First-principles data

gaseous TaCl3Br2, name: dibromotrichlorotantalum | CCSD(T)//ωB97X-D3(BJ) (remark: not checked against measurements) | vertical ionisation energy (VIE): 10.69 eV | adiabatic ionisation energy to the rearranged cation: 9.55 eV | vertical electron affinity (VEA): 2.37 eV | EA_adiab: 2.70 eV | E(neutral) − E(anion) at the anion's equilibrium geometry: 2.87 eV
gaseous Co(CO)2(NO)(thf), name: dicarbonyl(nitrosyl)(tetrahydrofuran)cobalt | PBE0-D3(BJ)//ωB97X-D3(BJ) (remark: not checked against measurements) | vertical ionisation energy (VIE): 7.23 eV | AIE: 6.60 eV | AEA to a weakly bound anionic complex of fragments: 1.35 eV | vertical detachment energy of the anion (weakly bound fragments): 2.30 eV
gaseous ScH(iPr)2, name: hydridodiisopropylscandium | r2SCAN-D4//ωB97X-D3(BJ) (remark: not checked against measurements) | vertical ionisation energy (VIE): 7.20 eV | AIE: 6.78 eV | EA_ad (rearranged anion structure): 0.46 eV | vertical electron detachment energy of the rearranged anion: 0.89 eV
gaseous YCl3(py), name: trichloro(pyridine)yttrium | B2GP-PLYP-D3(BJ)//ωB97X-D3(BJ) (remark: not checked against measurements) | vertical ionisation energy (VIE): 10.70 eV | AIE: 9.60 eV | vertical electron affinity (VEA): 0.80 eV | EA_adiab: 1.34 eV | E(neutral) − E(anion) at the anion's equilibrium geometry: 1.67 eV
gaseous Zn(NCO)2, name: bis(isocyanato)zinc | B2GP-PLYP-D3(BJ)//ωB97X-D3(BJ) (remark: not checked against measurements; this method's vertical and adiabatic electronic energies are in an impossible order, so at least one is poor) | vertical ionisation energy (VIE): 10.77 eV | AIE: 10.96 eV
gaseous Co(acac)(CO), name: (acetylacetonato)(carbonyl)cobalt | r2SCAN-D4//ωB97X-D3(BJ) (remark: not checked against measurements) | vertical ionisation energy (VIE): 7.76 eV | AIE: 7.34 eV | E(neutral) − E(anion) at the anion's equilibrium geometry: 1.37 eV
gaseous NiCl2(tmeda), name: dichloro(tetramethylethylenediamine)nickel | B2GP-PLYP-D3(BJ)//ωB97X-D3(BJ) (remark: not checked against measurements) | vertical ionisation energy (VIE): 8.82 eV | vertical electron affinity (VEA): 0.92 eV | EA_ad (rearranged anion structure): 1.36 eV | vertical electron detachment energy of the rearranged anion: 2.60 eV
gaseous GeMe2(OMe)2, name: dimethoxydimethylgermane | CCSD(T)//ωB97X-D3(BJ) (remark: not checked against measurements) | vertical ionisation energy (VIE): 9.98 eV | AIE: 9.22 eV
gaseous Zr(MeCp)(OMe), name: methoxo(methylcyclopentadienyl)zirconium | CCSD(T)//ωB97X-D3(BJ) (remark: not checked against measurements) | vertical ionisation energy (VIE): 5.73 eV | AIE: 5.68 eV | vertical electron affinity (VEA): 0.19 eV
gaseous VCl3(NCO), name: trichloro(isocyanato)vanadium | CCSD(T)//ωB97X-D3(BJ) (remark: not checked against measurements; a large triples correction) | vertical ionisation energy (VIE): 8.82 eV | AIE: 8.66 eV | vertical electron affinity (VEA): 3.38 eV | EA_adiab: 3.93 eV | E(neutral) − E(anion) at the anion's equilibrium geometry: 4.39 eV
gaseous BF3(PMe3), name: trifluoro(trimethylphosphine)boron | CCSD(T)//ωB97X-D3(BJ) (remark: not checked against measurements) | vertical ionisation energy (VIE): 10.42 eV | first adiabatic ionization energy (cation fragmented but still loosely held together): 8.33 eV
gaseous Cu(nacnac)(NCMe), name: (acetonitrile)(N,N'-dimethyl-2,4-pentanediiminato)copper | ωB97M-V//ωB97X-D3(BJ) (remark: not checked against measurements) | vertical ionisation energy (VIE): 6.51 eV | adiabatic ionisation energy to the rearranged cation: 5.91 eV
gaseous Ru(allyl)(CO)2, name: (allyl)dicarbonylruthenium | CCSD(T)//ωB97X-D3(BJ) (remark: not checked against measurements) | vertical ionisation energy (VIE): 8.45 eV | AIE: 7.20 eV | vertical electron affinity (VEA): 1.74 eV | EA_adiab: 1.95 eV | E(neutral) − E(anion) at the anion's equilibrium geometry: 2.08 eV
gaseous Ti(NEt2)4, name: tetrakis(diethylamido)titanium | PBE0-D3(BJ)//ωB97X-D3(BJ) (remark: not checked against measurements) | vertical ionisation energy (VIE): 6.78 eV | AIE: 6.46 eV | EA_adiab: 0.50 eV | E(neutral) − E(anion) at the anion's equilibrium geometry: 0.95 eV
gaseous BMe2(tBu), name: (tert-butyl)dimethylborane | r2SCAN-D4//ωB97X-D3(BJ) (remark: this method's mean absolute error is over its lab check's limit) | vertical ionisation energy (VIE): 9.25 eV
gaseous Sc(NMe2)2(OH), name: bis(dimethylamido)(hydroxo)scandium | ωB97M-V//ωB97X-D3(BJ) (remark: not checked against measurements) | vertical ionisation energy (VIE): 7.73 eV | AIE: 7.15 eV | EA_adiab: 0.13 eV | E(neutral) − E(anion) at the anion's equilibrium geometry: 0.42 eV
gaseous PdH(hfac), name: (hexafluoroacetylacetonato)hydridopalladium | PBE0-D3(BJ)//ωB97X-D3(BJ) (remark: not checked against measurements) | vertical ionisation energy (VIE): 9.57 eV | adiabatic ionisation energy to the rearranged cation: 7.51 eV | vertical electron affinity (VEA): 2.09 eV | EA_adiab: 2.53 eV | E(neutral) − E(anion) at the anion's equilibrium geometry: 3.17 eV